First-principles data

Calculations on a (110)-oriented surface of pyrite-type PbO2 (d_slab = 3.8 Å) with hybrid DFT (HSE06) yield a calculated smallest direct gap of 1.940 eV.
With DFT (r2SCAN), we obtain for Sc6IrSb2 in No. 189 a DOS within ~0.2 eV of EF of 1.119 states/eV per atom.